DFT results

crystal; symmetry; case; theory; remark; result
TiRh2; -; (010) film, about 8 Å thick; vdW-DF3-opt2; -; vacuum work function 4.74 eV
Rh4CoNi5; C2/m; -; HSEsol; -; calculated electronic band gap 0.00 eV
NiPdCu4Si2; Cmmm; -; SOGGA; doubtful: it includes the strain energy of another functional's geometry; alloy formation enthalpy from the I4/mmm parent compounds NiCu2Si and PdCu2Si 15.46 meV per atom
Ti3Se4; P63/m; -; vdW-DF2; -; near-Fermi-level density of states (DOS, window half-width ≈ 0.4 eV) 0.677 states/eV per atom
Rh2In2Sn; P4/mbm; -; MACE-MPA-0 (machine-learned potential); -; ΔEf -0.27 eV atom⁻¹
TaRuCoAl; F-43m; Zn replacing Al (Zn_Al), site fraction 1/8; vdW-DF2; doubtful: it includes the strain energy of another functional's geometry; substitution energy 1.08 eV
LaScAl2O6(100) surface; Imm2; 10.6 Å thick film; r2SCAN+rVV10; doubtful: the cells may differ in a second way, such as a distortion that only some of them made, so their differences needn't come from the stated change; IP 5.88 eV
BaGeAs2; I-42d; -; PET-MAD-S 1.6 (machine-learned potential); -; bulk modulus K 44 GPa
Bi4Ta2O11; P-1; P replacing O (P_O) (site 4 of 11), site fraction 1/22; r2SCAN+D3(BJ); -; "M_tot per cell 1 μB; maximum spin magnetic moment on a single atom 0.456 μB"
La7Ir3; P63mc; neutral missing La atom (v_La) (site 3 of 3), 40 atoms per supercell; PBEsol; -; near-Fermi-level density of states (DOS, window half-width ≈ 0.4 eV) 1.039 states/eV per atom
ZrPtPd2(001) surface; Cmcm; 6.9 Å thick film; HSE06; doubtful: it includes the strain energy of another functional's geometry; specific surface energy 1.62 J m⁻²
YScSb2; R-3m; Ba substituting for Y, 1 in 7; r2SCAN; -; "cell parameter a 4.316 Å; c-axis length 21.15 Å; average bond length at the dopant site (6 nearest neighbors) 3.286 Å; relative change in volume per atom 2.866 %"
LaAuSn(11-20) surface; P63mc; 7.1 Å thick film; HSE03; -; near-Fermi-level density of states (DOS, window half-width ≈ 0.2 eV) 0.588 states/eV per atom
L12 Fe3Pt; Pm-3m; Zn replacing Pt (Zn_Pt), x_Zn = 25%; HSE06; doubtful: the cells may be in different spin or electronic states, so their differences needn't come from the stated change; "near-Fermi-level density of states (DOS, window half-width ≈ 0.4 eV) 0.308 states/eV per atom; spin polarization near EF -36.69 %; M_tot per cell 38.66 μB; maximum spin magnetic moment on a single atom 3.274 μB"
BaIr2GaSn; P4/nmm; -; MACE-MPA-0 (machine-learned potential); -; "polycrystalline shear modulus in the Voigt-Reuss-Hill approximation 28.48 GPa; aggregate Young's modulus Y (VRH) 77.44 GPa; single-crystal elastic constant C11 131.4 GPa; single-crystal elastic constant C12 57.96 GPa; single-crystal elastic constant C13 83.06 GPa; single-crystal elastic constant C33 118.3 GPa"
ZrIBr2; Amm2; Se replacing I (Se_I), site fraction 1/8; r2SCAN+D3(BJ); -; "calculated maximum gap around the Fermi energy 0.285 eV; calculated energy gap between occupied and unoccupied states 0.000 eV"
CsCNSe(010) surface; Pnma; 6.3 Å thick film; r2SCAN; -; calculated electronic band gap 4.38 eV
Pb4Cd2TeSSe4; C2; -; Hartree-Fock; -; calculated electronic band gap 5.41 eV
In2S2Se(001) surface; C2/c; 8.9 Å thick film; TM; -; IP 6.42 eV
Ti2TaW2Mo4(001) surface; C2/m; 13.4 Å thick film; r2SCAN; -; "mean nearest-neighbor separation 2.672 Å; distance between the top and bottom atomic planes of the slab 11.17 Å; shortest interatomic distance d_min 2.597 Å"
HfAu2In; Fm-3m; Cd replacing In (Cd_In), site fraction 1/8; HSE06; doubtful; substitution energy -0.22 eV
Na5BrI4; I4/mmm; S substituting for I (site 2 of 2), 1 in 12; LDA; doubtful: it includes the strain energy of another functional's geometry; substitution energy 2.85 eV
Pt7AlGe2(100) surface; I4/mmm; 4.0 Å thick film; r2SCAN+D3(BJ)-ATM; -; calculated electronic band gap 0.00 eV
ZrGe2N4; Cc; In replacing Zr (In_Zr), x_In = 25%; r2SCAN+D3(BJ); -; "M_tot per cell 1 μB; maximum spin magnetic moment on a single atom 0.544 μB"